Calculated properties

Crystal  Space group  System  Theory  Remark  Result
YInGaAlN4  Pm  -  PET-OMAD-S (machine-learned potential)  -  compression modulus 142 GPa
orthorhombic Al2GaInP4  Amm2  +0.5% (001) biaxial strain  DFT (PBEsol)  -  volume 21.6 Å³/atom
tetragonal TiHf2Hg  P4/mmm  -  WC  -  formation energy -0.24 eV atom⁻¹
MnZnSn  P4/nmm  -  r2SCAN-L  not the ground state; doubtful: it includes the strain energy of another functional's geometry  formation energy -0.05 eV atom⁻¹
tetragonal BiCdSrF  P4/nmm  uniaxial [110] strain of +2%, laterally clamped  DFT (PBEsol)  -  E_strain 2.006 meV/atom; uniaxial tensile stress (negative in compression) 1.310 GPa
tetragonal CdNi6Ti  P4/mmm  -  r2SCAN+rVV10  -  electronic density of states near the Fermi level (within about 0.2 eV) 0.679 states/eV per atom; spin polarization near the Fermi level -75.87 %; largest atomic spin magnetic moment 0.355 Bohr magnetons
ZrCoNiZn  F-43m  +1% uniaxial strain along [111]  optB88-vdW  -  volume 14.0 Å³/atom
trigonal Ag2Cu2Co  P3m1  at a pressure of 16 GPa  r2SCAN meta-GGA  -  electronic density of states near the Fermi level (within about 0.2 eV) 0.349 states/eV per atom; spin polarization near the Fermi level -20.92 %; largest atomic spin magnetic moment 1.898 Bohr magnetons